DFT results

interstitial Ir in amorphous Ta2N, relaxed from the largest voids, mean over sites / r²SCAN (remark: a learned potential made the glass) / atoms-in-molecules (AIM) charge on Ir at the saddle of the easiest diffusion jump -1.67 e / atoms-in-molecules (AIM) volume of Ir at the saddle of the easiest diffusion jump 22.7 Å³ / m_Ir at the transition state (TS) of the lowest-barrier hop 0.0 μ_B / dNN(Ir) at the saddle point of the lowest-barrier hop 2.37 Å
Zn/Ti co-substituted AlN in the layered hexagonal phase, kept flat, with cation-site fractions of 4.17% and 4.17%, respectively, stress-free, one quasi-random Al44Zn2Ti2N48 cell / HSE06 on r2SCAN+rVV10 geometries (remark: this method missed its lab check) / calculated band-gap energy (counting any defect levels) 3.11 eV
HfO2 (hafnia), O PKA, monoclinic baddeleyite structure, axes a < b < c, β = 99°, bonded to 3 Hf, 192-atom cell at 0 K, kicked about 3° off the line of one of its bonds, towards that neighbour, 3° from pointing at a bonded neighbour, 68° from the c axis, on a line that passes 0.1 Å from the Hf atom 2.0 Å ahead, one trajectory after a recoil of 35.7 eV / r2SCAN molecular dynamics (remark: the pseudopotentials are a few % off in the closest collision) / distance between the recoiling atom and its original site 27.55 fs into the recoil 1.82 Å / distance between the recoiling atom and its original site 42.14 fs into the recoil 2.32 Å / distance between the recoiling atom and its original site 62.55 fs into the recoil 2.40 Å / distance between the recoiling atom and its original site 94.24 fs into the recoil 1.89 Å / distance between the recoiling atom and its original site 139.67 fs into the recoil 1.55 Å / distance between the recoiling atom and its original site 210.29 fs into the recoil 1.47 Å
Ge (germanium), point defect Ga_Ge, charge -1, no free-carrier scattering, 1e20 defects/cm³ / HSE06 (partly with r2SCAN force constants) + T-matrix and Boltzmann transport (remark: the same calculation in r2SCAN missed its lab check on dopants that give free carriers) / phonon thermal conductivity at 300 K with the defect's mass mismatch but unchanged force constants 66.5 W/(m K) / lattice thermal conductivity at 300 K with defect scattering from force-constant changes only 61.7 W/(m K)
α-cristobalite SiO2(101) with a single-silanol density of 4.9 × 10^14 cm⁻², etch step (*CH2)(*O)2SiF + HF(g) → (*O)2SiF2 + *CH3 (HF breaking the Si-C back bond; CH2 in place of one of the site's O neighbours), 1.63 nm² cell / RPBE//r2SCAN+rVV10 (remark: not checked against measurements) / adsorption energy before reaction (negative if bound) -0.41 eV / energy of the product relative to the separated reactants 0.22 eV
monoclinic (P21/c) ZrO2 with N on 3.12% of the anion sites and compensating vacancies on 1.56% of the O sites, clamped to the polar phase's (111) plane at +2% biaxial strain, in its own lowest orientation, Zr32O61N2 cell / r2SCAN+rVV10 / mean qB(Zr) 2.66 e / mean qB(N) -1.68 e / mean qB(O) -1.34 e
Ga-doped layered hexagonal Al0.67Sc0.33N (8.33% of cation sites, layers held flat), clamped to the wurtzite phase's (0001) plane at -2% biaxial strain, one quasi-random Al28Sc16Ga4N48 cell / LDA (remark: the same calculation in HSE06 missed its lab check) / calculated band-gap energy (counting any defect levels) 1.43 eV
pristine Ru(0001), surface Ru atom (bonded to H and 9 Ru; level with the adsorbate-free surface's top heavy atom; one of 2 alike) beside reacted trisilylamine (split into H6NSi3 (on Ru) and 3 × H (on Ru)), coverage 0.99 per nm² / r2SCAN ΔSCF on r2SCAN+rVV10 geometries (remark: its lab check passed, but had no case like this; other products may be lower) / BE(Ru 3d5/2) relative to the Fermi edge with single-line experimental calibration 279.70 eV / Ru 3d5/2 binding energy shift relative to the substrate peak -0.30 eV / initial-state contribution to the Ru 3d5/2 core-level shift relative to the substrate peak -0.23 eV / relaxation contribution to the Ru 3d5/2 chemical shift with respect to the substrate peak -0.07 eV
a-In-Ga-O (cation ratio In:Ga = 3:1), O atom (bonded to 3 In at 2.07 to 2.17 Å), defect-free, quenched sample 4 / LAK on r2SCAN geometries (remark: such values missed their lab check; a learned potential made the glass) / NQCC C_Q for ¹⁷O 4.61 MHz
monoclinic ordered Sc0.125Al0.875N in Cm, no. 8, point defect Ta_i, an ordered alloy / DD-RSH-CAM (remark: a lower state may be missing; this method missed its lab check on levels) / E_ZPL (hole capture, initial charge +2) 3.32 eV / Franck–Condon shift for hole capture at charge +2 0.73 eV / mean energy of the phonons coupled to hole capture by a centre of charge +2 80 meV / lower bound on the Huang–Rhys factor S for hole capture in charge state +2 9.2 / classical barrier for nonradiative hole capture in charge state +2 2.29 eV / emission peak energy for radiative hole capture in charge state +2 2.59 eV
amorphous In-Zn oxide (In:Zn = 5:1), H atom (neighbours Zn at 1.70 Å (which has 4 O), In at 2.41 Å (4 O); nearest O at 2.34 and 2.62 Å) at an O vacancy holding two H (charge +1; as two H on metals; the missing O was bonded to 3 In; nearest metals In at 2.1 Å, In at 2.1 Å, In at 2.2 Å, Zn at 3.3 Å and Zn at 3.4 Å) / r²SCAN (remark: a learned potential made the glass; the structure isn't a minimum in HSE06; this form is never the stable one in HSE06) / ¹H Fermi contact hyperfine coupling 684 MHz / ¹H hyperfine interaction along the principal axis of weakest coupling 683 MHz / ¹H A-tensor principal value (middle by absolute value) 683 MHz / ¹H A-tensor principal value (largest by absolute value) 688 MHz
sphalerite-type AlN with Zr occupying 6.25% of the cation sublattice and compensating vacancies occupying 2.08% of it, stress-free, one quasi-random Al44Zr3N48 cell / r²SCAN (remark: not checked against measurements) / ΔE relative to wurtzite 61.7 meV per formula unit
4H-SiC in P63mc, interstitial Pt, net spin 1 μB at charge +1 and 0 μB at charge 0 / r²SCAN (remark: this method missed its lab check) / (0/+) thermodynamic transition level above the valence band edge 0.72 eV / (0/+) thermodynamic transition level below the conduction band edge 1.89 eV
Ga2O3 in the amorphous state, O atom (bonded to 3 Ga at 1.91 to 2.01 Å), defect-free, quenched sample 3 / HSE06 on r2SCAN geometries (remark: such values missed their lab check; a learned potential made the glass) / NQCC C_Q for ¹⁷O 5.22 MHz
aqueous conversion of [Pb(H3SiO4)(H2O)3]⁺ (distorted seesaw, singlet, ligand bound by 1 O, protonated at O ×3) to [Pb(H3SiO4)(H2O)4]⁺ (square pyramidal, singlet, ligand bound by 1 O, protonated at O ×3), balanced by liquid water; ligand, in any protonation state: silicate / PBE0-D3(BJ)/SMD//B3LYP-D4 with no outer waters (remark: not checked against measurements) / Gibbs energy change under standard-state conditions at 25 °C 8.7 kJ mol⁻¹
MoO2 adsorbed on Mo(321) / detailed balance with unit sticking on RPBE//rev-vdW-DF2 (remark: the same calculation in rev-vdW-DF2 missed its lab check on binding energies) / log10(kd/s⁻¹) for desorption at 200 °C -46.4 / log10(kd/s⁻¹) for desorption at 300 °C -35.1 / log10(kd/s⁻¹) for desorption at 400 °C -27.1
amorphous phase of In-Ga-Zn-O with 4:2:3 cation stoichiometry, O atom (bonded to 3 In and 1 Ga; 2.77 Å from the defect) at interstitial H (charge -1; as H on metal; nearest metals Zn at 1.6 Å, In at 2.1 Å, In at 2.9 Å, In at 3.0 Å and In at 3.1 Å) / r²SCAN (remark: not checked against measurements; a learned potential made the glass; usually not the lowest form at this charge; without the cell's charged background, about 0.2 eV higher per unit of positive charge; with the core hole its sign may differ) / O 1s binding energy shift in the initial-state approximation, relative to the O mean in the pristine film -0.05 eV / initial-state O 1s core-level binding energy shift relative to the same atom in the defect-free structure -0.17 eV
the gas-phase dissociation Mg(CF3)2 → Mg(CF3) + CF3 / B2GP-PLYP-D3(BJ)//ωB97X-D3(BJ) (remark: not checked against measurements) / D_0 2.68 eV
cyclo[CH2CH2CH2CH2CH2CH2] adsorbed on Ru/Si-terminated CsCl-type RuSi(110) / r2SCAN+rVV10//rev-vdW-DF2 (remark: the same calculation in rev-vdW-DF2 missed its lab check on binding energies) / adsorption free energy in the harmonic approximation at 200 °C and 10 Pa 0.46 eV / adsorption free energy in the harmonic approximation at 300 °C and 10 Pa 0.69 eV / adsorption free energy in the harmonic approximation at 400 °C and 10 Pa 0.92 eV
Pt2NiGe in Fmmm, r2SCAN structure, axes a < b < c / LAK / ρ₀λ product along a (constant mean free path approximation) 46.9 ×10⁻¹⁶ Ω m² / product of bulk resistivity and electron mean free path for current along b, with constant mean free path 37.8 ×10⁻¹⁶ Ω m² / resistivity–mean free path product for transport along c, constant-λ approximation 46.2 ×10⁻¹⁶ Ω m² / resistivity scaling figure of merit ρλ (constant-λ approximation, from orientation-averaged σ) 43.2 ×10⁻¹⁶ Ω m²
extrinsic stacking fault on (1 1 1) with displacement vector 1/6[1 1 -2] on each of two planes in fcc Ir / PBEsol+SOC + Landauer transport (remark: the same calculation in r2SCAN missed its lab check) / resistance-area product 0.177 fΩ m² / mean electron reflectance 24.4 % / Landauer conductance per unit cross-sectional area 1.373 ×10¹⁵ S/m²
reaction AlH3(N(CH3)3)* → AlH2(N(CH3)3)* + H* on Al/Sc-terminated Al3Sc(111) precovered with 16.4 Al per nm², 1.16 nm² cell / r2SCAN+rVV10//rev-vdW-DF2 (remark: the same calculation in rev-vdW-DF2 missed its lab check on clean surfaces' barriers; the barrier may be too high, as the path starts above the reactants' lowest state; the surface itself rearranges) / transition-state energy relative to the gas-phase reactant -0.81 eV
[NiF2(H2O)4](aq), octahedral, triplet / B3LYP-D4/C-PCM with 12 explicit outer waters / average nickel–fluorine bond length 2.038 Å / mean Ni–O(aqua) distance 2.107 Å / total number of HBs donated to the outer solvating waters 8 / count of accepted hydrogen bonds from outer-sphere water 7
Gd/Ta co-substituted Pca2₁ HfO2 (Gd on 3.12% of cation sites, Ta on 3.12% of cation sites), stress-free, one quasi-random Hf30GdTaO64 cell / LDA (remark: not checked against measurements) / unit-cell edge length a 5.189 Å / lattice parameter b 4.986 Å / unit-cell edge c 5.006 Å
melt-quenched amorphous InGaZnO4 (quench rate 270 K/ps), Zn atom (bonded to 4 O; 2.70 Å from the defect) at interstitial H (charge -1; as a hydroxyl; nearest metals Ga at 2.2 Å, Ga at 2.3 Å, Ga at 2.6 Å, Zn at 2.7 Å and Ga at 2.8 Å) / LAK on r2SCAN geometries (remark: such values missed their lab check; a learned potential made the glass; metals trap two of the electrons, and in HSE06 such forms are almost never as stable as charge +1; includes a lasting rearrangement of the glass) / ⁶⁷Zn quadrupole coupling constant (C_Q) -30.1 MHz
Ga-doped rutile TiO2 with 2 Ga replacing Ti and 1 O vacancy per 8 formula units, lowest arrangement found, (001) film at -2% biaxial strain, space group Cm, the ideal rutile cell's axes a ≤ b / r2SCAN+rVV10 (remark: this method missed its lab check; functionals disagree on whether it's polar; r2SCAN+rVV10 missed a lab check of how strain shifts anatase's soft mode; undoped rutile TiO2 comes out much too soft) / soft phonon frequency for polarization along a 33 cm^-1 / soft-mode frequency ωs in the b direction 33 cm^-1 / ω_soft (E ∥ c) 136 cm^-1 / soft-mode share of the a-axis lattice permittivity 0.50 / Δε_soft/ε_ion along b 0.50 / soft-mode share of the c-axis lattice permittivity 0.21
amorphous phase of In-Ga-Zn-O with 1:2:1 cation stoichiometry, Ga atom (neighbours O at 1.87, 1.91 and 1.92 Å; nearest metal Zn at 2.99 Å; 1.64 Å from the defect) with the most spin in its sphere at an O vacancy (charge +1; the missing O was bonded to 2 Ga and 1 Zn; nearest metals Ga at 1.6 Å, Zn at 2.6 Å, Ga at 2.7 Å, Ga at 2.9 Å and Ga at 3.1 Å) / HSE06 on r2SCAN geometries (remark: not checked against measurements; a learned potential made the glass; this method's Ga and In couplings were 30 to 70% too small in two measured radicals; the isotropic part lacks core polarization; this form is never the stable one in HSE06) / ⁶⁹Ga isotropic HFC constant 3231 MHz / smallest-magnitude principal value of the ⁶⁹Ga hyperfine tensor 3156 MHz / principal ⁶⁹Ga hyperfine coupling constant of intermediate magnitude 3158 MHz / ⁶⁹Ga hyperfine principal value (largest in magnitude) 3379 MHz
an O vacancy near the interface of amorphous Al2O3 on amorphous InGaZnO4, 3.8 Å into the amorphous InGaZnO4 from interface 1, at a site bonded to 3 Ga, Fermi level at the VBM of amorphous InGaZnO4, against O2 molecules / HISS (remark: one site in one model; a nearby site is lower; a lower state of another sort isn't counted; not converged with the cell's size; a lower structure may be missing; not checked against measurements) / E_f (q = +2) -2.23 eV
gas-phase reaction Pt(MeCp)(CH3)3 → Pt(MeCp)(CH3) + C2H6 / ωB97M(2)//PBE0-D3(BJ) (remark: the same calculation in ωB97M-V missed its lab check on main-group barriers) / activation enthalpy at 298 K (one step) 199.4 kJ mol⁻¹
bare TiN(100) surface versus an amorphous SiO2 surface with 4.1 OH per nm², initial uptake of Hf(NO3)4 with no inhibitor, precursor at 10 Pa / transition-state theory on r2SCAN+rVV10 (no better than guessing on published processes) (remark: this method missed its lab check on sticking probabilities; first steps on ideal surfaces, not a film's selectivity; one patch of a glass that a learned potential made; the slab has a lower form; this approach missed its lab check on selectivity; uptake on TiN(100) may be too high) / decimal log of the ratio of uptake rates on TiN(100) and on SiO2 at 250 °C 2.6 / decimal log of the ratio of uptake rates on TiN(100) and on SiO2 at 350 °C 3.2
amorphous In-Ga-Zn oxide (In:Ga:Zn = 4:1:1), O atom (bonded to 4 In; 3.40 Å from the defect) at an O vacancy (charge 0; the missing O was bonded to 4 In; nearest metals In at 1.6 Å, In at 2.0 Å, In at 2.2 Å, In at 2.6 Å and Ga at 3.7 Å) / HSE06 on r2SCAN geometries (remark: such values missed their lab check; a learned potential made the glass; it may ionize in a larger cell) / NQCC C_Q for ¹⁷O -2.87 MHz
antipolar orthorhombic (Pbca) HfO2 co-doped with 6.25 cat.% Al and 6.25 cat.% Ta, stress-free, one quasi-random Hf28Al2Ta2O64 cell / r2SCAN+rVV10 (remark: not checked against measurements) / energy referenced to the polar Pca21 structure -0.4 meV per formula unit